{"formula": "amorphous Si3N4 with 4.3 NH2 and 4.3 NH per nm²", "case": "reaction NH2* + benzotriazole → C6H4N3* + NH3, 1.16 nm² cell, gas at 10 Pa", "xc": "transition-state theory on ωB97M-V//r2SCAN+rVV10", "remark": "r2SCAN+rVV10 missed its lab check on sticking probabilities; its edge-sharing tetrahedra may be unusually reactive; one patch of a glass that a learned potential made; the saddle may be that of another motion; the slab has a lower form", "kB T² d ln k/dT for the reaction from the adsorbed state at 250 °C [eV]": 1.22, "log10(k/s⁻¹) from the adsorbed state at 250 °C": 1.1, "log10(k_−1/s⁻¹) for the reverse step at 250 °C": 4.4, "log10 of the reaction probability per surface collision at 250 °C": -6.1}
{"formula": "bare Ru(0001)", "case": "reaction RuCpEt(CO)2 → Ru(C5H5)Et(CO)* + CO* (RuCpEt(CO)2 = dicarbonyl(cyclopentadienyl)(ethyl)ruthenium) at a full inhibitor layer of (dimethylamino)trimethylsilane (bound by SiMe3(NMe2) → SiC5H14N* + ½ H2; 1.9 per nm²), less one molecule per cell,, 1.57 nm² cell, gas at 10 Pa", "xc": "transition-state theory on rev-vdW-DF2//r2SCAN+rVV10", "remark": "not checked against measurements; with estimated vibrations", "kB T² d ln k/dT for the reaction from the adsorbed state at 250 °C [eV]": 0.59, "log10(k/s⁻¹) from the adsorbed state at 250 °C": 7.4, "log10(k_−1/s⁻¹) for the reverse step at 250 °C": 6.8, "log10 of forward reaction events per site per second at 250 °C, disregarding the reverse reaction": 4.2}
{"formula": "amorphous SiO2 with 4.1 OH per nm²", "case": "reaction O-H* + Ru(cymene)(chd) → O-Ru(cymene)(chd·H)* (Ru(cymene)(chd) = (1,3-cyclohexadiene)(p-cymene)ruthenium) at a full inhibitor layer of (dimethylamino)trimethylsilane (bound by SiMe3(NMe2) + H* → SiC3H9* + C2H7N; 2.8 per nm²), 1.45 nm² cell, gas at 10 Pa", "xc": "transition-state theory on HSE06-D3(BJ)//r2SCAN+rVV10", "remark": "not checked against measurements; a spectator ligand has slipped on or left its metal; one patch of a glass that a learned potential made; the slab has a lower form; with estimated vibrations", "kB T² d ln k/dT for the reaction from the adsorbed state at 250 °C [eV]": 3.32, "log10(k/s⁻¹) from the adsorbed state at 250 °C": -20.0, "log10(k_−1/s⁻¹) for the reverse step at 250 °C": 3.3, "log10 of forward reaction events per site per second at 250 °C, disregarding the reverse reaction": -28.9}
{"formula": "bare copper(111)", "case": "reaction Ta(NMe2)5 → C10H29N5Ta* + H* (by C-H scission; Ta(NMe2)5 = pentakis(dimethylamido)tantalum) at a full inhibitor layer of acetic acid (bound by AcOH → C2H3O2* + ½ H2; 6.7 per nm²), less one molecule per cell,, 1.48 nm² cell, gas at 10 Pa", "xc": "transition-state theory on r2SCAN+rVV10", "remark": "not checked against measurements; the inhibitors move aside, over an unknown barrier; with estimated vibrations", "kB T² d ln k/dT for the reaction from the adsorbed state at 250 °C [eV]": 1.64, "lg(A/s⁻¹) for the forward reaction of the adsorbed reactant, T = 250 °C": 14.1, "log10(k/s⁻¹) from the adsorbed state at 250 °C": -1.7, "log10(k_−1/s⁻¹) for the reverse step at 250 °C": -0.5, "log10 of the reaction probability per surface collision at 250 °C": -14.1}
{"formula": "bare molybdenum(110)", "case": "reaction nPrCOOH → C4H7O* + O* + H* (in which further bonds part too; nPrCOOH = butanoic acid), 1.12 nm² cell, gas at 10 Pa", "xc": "transition-state theory on rev-vdW-DF2//r2SCAN+rVV10", "remark": "this method missed its lab check on sticking probabilities", "kB T² d ln k/dT for the reaction from the adsorbed state at 250 °C [eV]": 0.28, "log10(k/s⁻¹) from the adsorbed state at 250 °C": 9.8, "log10 of the reaction probability per surface collision at 250 °C": 0.0}
{"formula": "a-TiO2 slab with 4.1 surface OH per nm²", "case": "reaction [C4H10O3P]* + Ru(tmm)(CO)3 → [C4H10O3P]Ru(tmm)(CO)2* + CO (Ru(tmm)(CO)3 = tricarbonyl(trimethylenemethane)ruthenium) at a full inhibitor layer of butylphosphonic acid (bound by BuPO3H2 + OH* → PC4H10O3* + H2O; 3.4 per nm²), less one molecule per cell,, 1.46 nm² cell, gas at 10 Pa", "xc": "transition-state theory on optB88-vdW//r2SCAN+rVV10", "remark": "not checked against measurements; a lower path may exist; a spectator ligand has slipped on or left its metal; from a constrained structure, not a true saddle; one patch of a glass that a learned potential made; the constraint may raise the top; the reference layer relaxed to a lower form; the true top may be higher; with estimated vibrations", "kB T² d ln k/dT for the reaction from the adsorbed state at 250 °C [eV]": 1.76, "log10(k/s⁻¹) from the adsorbed state at 250 °C": -4.3, "log10 of the reaction probability per surface collision at 250 °C": -16.1}
{"formula": "amorphous HfO2 with 6.7 OH per nm²", "case": "reaction [C4H9S]* + MoO2Cl2 → Cl* + [C4H9S]MoO2Cl at a full inhibitor layer of butanethiol (bound by BuSH + OH* → C4H9S* + H2O; 3.3 per nm²), less one molecule per cell,, 1.19 nm² cell, gas at 10 Pa", "xc": "transition-state theory on HSE06-D3(BJ)//r2SCAN+rVV10", "remark": "not checked against measurements; from a constrained structure, not a true saddle; one patch of a glass that a learned potential made; the constraint may raise the top; with estimated vibrations", "kB T² d ln k/dT for the reaction from the adsorbed state at 400 °C [eV]": 0.32, "log10(k/s⁻¹) from the adsorbed state at 400 °C": 10.8, "log10(k_−1/s⁻¹) for the reverse step at 400 °C": 12.2, "log10 of the reaction probability per surface collision at 400 °C": -0.5}
{"formula": "a-Al2O3 slab with 7.2 surface OH per nm²", "case": "reaction [C2H3O2]* + HfCl4 → Cl* + [C2H3O2]HfCl3* at a full inhibitor layer of acetic acid (bound by AcOH + OH* → C2H3O2* + H2O; 5.4 per nm²), 1.11 nm² cell, gas at 10 Pa", "xc": "transition-state theory on rev-vdW-DF2//r2SCAN+rVV10", "remark": "not checked against measurements; one patch of a glass that a learned potential made; the reference layer relaxed to a lower form; the slab has a lower form; with estimated vibrations", "kB T² d ln k/dT for the reaction from the adsorbed state at 250 °C [eV]": 2.10, "log10(k/s⁻¹) from the adsorbed state at 250 °C": -7.2, "log10(k_−1/s⁻¹) for the reverse step at 250 °C": 12.6, "log10 of forward reaction events per site per second at 250 °C, disregarding the reverse reaction": -8.2}
{"formula": "bare tungsten(110)", "case": "reaction Mo(CO)6 → Mo(CO)5* + CO* at a full inhibitor layer of 3-hexyne (bound by hexyne → C6H9* + ½ H2; 3.4 per nm²), 1.48 nm² cell, gas at 10 Pa", "xc": "transition-state theory on optB88-vdW//r2SCAN+rVV10", "remark": "not checked against measurements; a structure isn't fully relaxed; from a constrained structure, not a true saddle; with estimated vibrations", "kB T² d ln k/dT for the reaction from the adsorbed state at 250 °C [eV]": 2.62, "log10(k/s⁻¹) from the adsorbed state at 250 °C": -15.3, "log10 of forward reaction events per site per second at 250 °C, disregarding the reverse reaction": -23.4}
{"formula": "Cu2O(100) with 5.6 bridging OH per nm² (a model of copper's native oxide)", "case": "reaction O-H* + Ru(cymene)(chd) → O-Ru(cymene)(chd·H)* (Ru(cymene)(chd) = (1,3-cyclohexadiene)(p-cymene)ruthenium), 1.43 nm² cell, gas at 10 Pa", "xc": "transition-state theory on rev-vdW-DF2//r2SCAN+rVV10", "remark": "this method missed its lab check on sticking probabilities; a lower path may exist; crowded by its periodic images", "kB T² d ln k/dT for the reaction from the adsorbed state at 250 °C [eV]": 1.31, "log10(k/s⁻¹) from the adsorbed state at 250 °C": -1.4, "log10 of forward reaction events per site per second at 250 °C, disregarding the reverse reaction": -6.8}
{"formula": "a-Ta2O5 slab with 4.7 surface OH per nm²", "case": "reaction O-H* + Mo(cht)(CO)3 → O-Mo(CO)3(cht·H)* (Mo(cht)(CO)3 = tricarbonyl(cycloheptatriene)molybdenum), 1.27 nm² cell, gas at 10 Pa", "xc": "transition-state theory on ωB97M-V//r2SCAN+rVV10", "remark": "r2SCAN+rVV10 missed its lab check on sticking probabilities; one patch of a glass that a learned potential made; the saddle may be that of another motion; the slab has a lower form; with estimated vibrations", "kB T² d ln k/dT for the reaction from the adsorbed state at 250 °C [eV]": 1.62, "log10(k/s⁻¹) from the adsorbed state at 250 °C": -2.8, "log10(k_−1/s⁻¹) for the reverse step at 250 °C": 1.6, "log10 of forward reaction events per site per second at 250 °C, disregarding the reverse reaction": -4.7}
{"formula": "TiN(111) + 1 ML O (next-layer N sites) + 1/3 ML H (on O)", "case": "reaction Ru(tmm)(CO)3 → Ru(tmm)(CO)2* + CO (Ru(tmm)(CO)3 = tricarbonyl(trimethylenemethane)ruthenium), 0.93 nm² cell, gas at 10 Pa", "xc": "transition-state theory on rev-vdW-DF2//r2SCAN+rVV10", "remark": "this method missed its lab check on sticking probabilities; a structure isn't fully relaxed; an approximate top, which may be no true saddle; with estimated vibrations", "kB T² d ln k/dT for the reaction from the adsorbed state at 250 °C [eV]": 1.76, "log10(k/s⁻¹) from the adsorbed state at 250 °C": -4.0, "log10(k_−1/s⁻¹) for the reverse step at 250 °C": 5.5, "log10 of the reaction probability per surface collision at 250 °C": -16.5}
{"formula": "bare Pt(111)", "case": "reaction hexyne → C6H9* + H* (by C-H scission; hexyne = 3-hexyne), 1.07 nm² cell, gas at 10 Pa", "xc": "transition-state theory on rev-vdW-DF2//r2SCAN+rVV10", "remark": "this method missed its lab check on sticking probabilities; its electronic state is in doubt", "kB T² d ln k/dT for the reaction from the adsorbed state at 250 °C [eV]": 0.76, "log10(k/s⁻¹) from the adsorbed state at 250 °C": 5.4, "log10(k_−1/s⁻¹) for the reverse step at 250 °C": 5.6, "log10 of the reaction probability per surface collision at 250 °C": 0.0}